Computed values

With DFT (r2SCAN), we obtain for an O atom (bonded to 2 In and 1 Ga; to 2 In, 1 Ga and 1 Zn without the defect; 2.31 Å from the defect) at an O vacancy (charge +2; the missing O was bonded to 2 In and 1 Ga; nearest metals In at 2.1 Å, In at 2.3 Å, Ga at 2.7 Å, Ga at 3.3 Å and Ga at 3.9 Å) in low-density amorphous structure of InGaZnO₄ at 4.75 grams per cubic centimetre (remark: not checked against measurements; a learned potential made the glass; without the cell's charged background, about 0.2 eV higher per unit of positive charge; with the core hole its sign may differ) an initial-state O 1s binding-energy shift (relative to its element's mean in the defect-free film) of 0.23 eV and an initial-state O 1s binding-energy shift (relative to the same atom without the defect) of 0.11 eV.